Calculated properties

formula, symmetry, case, theory, result
V4ZnSi7, "C2/c, No. 15", (22-1) face, r2SCAN, WF 4.53 eV
ordered RhIn0.8Al0.2, "C2/m, No. 12", (100) face, r2SCAN+rVV10, surface energy γ 1.66 J m⁻²